{"compound": "MoNi", "space_group": "P4/mmm", "method": "SevenNet-0 (machine-learned potential)", "remark": "doubtful: it relaxed to a cell whose proportions differ from the given one's by over 8%", "elastic constant C11 [GPa]": 359.5, "elastic constant C12 [GPa]": 171.0, "elastic constant C13 [GPa]": 211.3, "elastic constant C33 [GPa]": 316.1, "elastic constant C44 [GPa]": 78.82}
{"compound": "YNi2B2C", "space_group": "I4/mmm", "system": "(100) surface plane, 7.0 Å slab", "method": "GGA-PBEsol", "average nearest-neighbor distance [Å]": 1.822, "film thickness (nucleus to nucleus) [Å]": 5.470, "minimum distance between any two atoms [Å]": 1.458}
{"compound": "LaBiS3", "space_group": "P3m1", "system": "(11-20) surface plane, 6.9 Å slab", "method": "GGA-PBE", "electron affinity χ [eV]": 3.15}
{"compound": "Pb4Zr2HfSnO12", "space_group": "I4mm", "method": "HSE06", "remark": "doubtful: it includes the strain energy of another functional's geometry", "excess enthalpy over a mechanical mixture of P4mm Pb2ZrSnO6 and P4mm Pb2ZrHfO6 [meV per atom]": -3.671}